According to r2SCAN+rVV10, C2/m As2Te3 (001) on top of Cmc21 BaZnF4 (110) has a work of separation of 0.381 J/m², a shortest distance across of 3.02 Å and an interface dipole of 0.520 eV.

At the r2SCAN+rVV10 level, F-43m GaAs(110) on Fd-3m Si(110), fit 3 shows a work of separation of 1.85 J/m², a shortest distance across of 2.39 Å and an interface dipole of -0.344 eV.

At the r2SCAN+rVV10 level, I41md TaAs (101) on top of P31c Ge3N4 (10-10) (remark: this method failed a lab check: work of separation) shows a work of separation of 2.16 J/m².

According to r2SCAN+rVV10, Immm LiC (112) on top of Fm-3m RaF2 (111) has a work of separation of 0.730 J/m², a shortest distance across of 1.88 Å and an interface dipole of 0.946 eV.

At the r2SCAN+rVV10 level, P2/c InTaO4 (010) on top of P42/nmc HfO2 (001) shows a work of separation of 2.58 J/m², a shortest distance across of 2.17 Å and an interface dipole of -1.05 eV.

At the r2SCAN+rVV10 level, I4/mmm Ba2HfS4 (001) on top of I4/mcm Ba3SiO5 (001) shows a work of separation of 0.751 J/m², a shortest distance across of 2.39 Å and an interface dipole of 1.73 eV.

According to r2SCAN+rVV10, TiO2 (110) (brookite structure) covered by In (101) (remark: this method failed a lab check: a work of adhesion's change between two substrates) has a work of separation of 0.580 J/m², a work of adhesion (at most twice the metal's surface energy) of 0.582 J/m² and a contact angle of 82.7 degrees.

According to r2SCAN+rVV10, Pnma TiSi(001) on P4/mmm FePt(100) has a work of separation of 3.97 J/m², a shortest distance across of 2.23 Å and a contact potential of -0.653 eV.

At the r2SCAN+rVV10 level, Pna21 ZnSiN2 (010) on top of Pna21 MgSiN2 (010) shows a work of separation of 4.84 J/m², a shortest distance across of 1.75 Å and an interface dipole of 0.978 eV.

According to r2SCAN+rVV10, Fm-3m K2SnCl6(110) on P-4m2 InGaP2(100) [zincblende (110)] has a work of separation of 0.164 J/m², a shortest distance across of 2.95 Å and an interface dipole of -0.629 eV.

According to r2SCAN+rVV10, P4mm PbTiO3 (210) on top of Fm-3m GeTe (100) has a work of separation of 0.853 J/m², a shortest distance across of 1.86 Å and an interface dipole of -0.918 eV.

According to r2SCAN+rVV10, Pm-3m ScRh3(111) on P-6m2 WN(0001) has a work of separation of 6.37 J/m², a shortest distance across of 2.61 Å and a contact potential of -0.985 eV.

At the r2SCAN+rVV10 level, Pm-3m KHgF3(100) on P42/mnm SnO2(100) shows a work of separation of 1.57 J/m², a shortest distance across of 1.99 Å and an interface dipole of -1.14 eV.

According to r2SCAN+rVV10, HfO2 (−111) (baddeleyite structure) covered by Os (0001) (remark: this method failed a lab check: a work of adhesion's change between two substrates) has a work of separation of 1.70 J/m², a work of adhesion (at most twice the metal's surface energy) of 1.70 J/m² and a contact angle of 122 degrees.

According to r2SCAN+rVV10, P63/mmc GaS (0001) on top of Pnnm CaBr2 (100) has a work of separation of 0.110 J/m², a shortest distance across of 3.62 Å and an interface dipole of -0.0946 eV.

According to r2SCAN+rVV10, CaMoO4 (001) (scheelite structure) covered by Rh (111) (remark: this method failed a lab check: a work of adhesion's change between two substrates) has a work of separation of 1.00 J/m², a work of adhesion (at most twice the metal's surface energy) of 0.997 J/m² and a contact angle of 129 degrees.

At the r2SCAN+rVV10 level, C2/m CuNbO3(110) on Fm-3m PbSe(110) shows a work of separation of 0.683 J/m², a shortest distance across of 2.34 Å and an interface dipole of 1.23 eV.

According to r2SCAN+rVV10, R-3m PdCoO2 (01-12) on top of P4mm BaTiO3 (110) (remark: this method failed a lab check: work of separation) has a work of separation of 0.923 J/m².

At the r2SCAN+rVV10 level, Pm-3m NiAl(110) on P-3m1 La2O3(0001), fit 4 (remark: this method failed a lab check: work of separation) shows a work of separation of 1.10 J/m².

At the r2SCAN+rVV10 level, P-4m2 HgCdTe2 (100) [zincblende (110)] on top of Fm-3m CaF2 (110) shows a work of separation of 0.245 J/m², a shortest distance across of 2.20 Å and an interface dipole of 1.33 eV.

According to r2SCAN+rVV10, Fm-3m RbBr (100) on top of P2/c ZnWO4 (110), coincidence cell 2 has a work of separation of 0.537 J/m², a shortest distance across of 2.41 Å and an interface dipole of -2.65 eV.

At the r2SCAN+rVV10 level, P-6m2 NbN(10-11) on Pm-3m SrMg(111), fit 4 shows a work of separation of 1.85 J/m², a shortest distance across of 2.19 Å and a contact potential of 0.939 eV.

At the r2SCAN+rVV10 level, I4/mcm Ta5Si3 (110) on top of R-3c TeO3 (01-12) (remark: this method failed a lab check: work of separation) shows a work of separation of 4.24 J/m².

According to r2SCAN+rVV10, HfO2 (−111) (baddeleyite structure) covered by Ir (001) (remark: this method failed a lab check: a work of adhesion's change between two substrates) has a work of separation of 1.58 J/m², a work of adhesion (at most twice the metal's surface energy) of 1.58 J/m² and a contact angle of 124 degrees.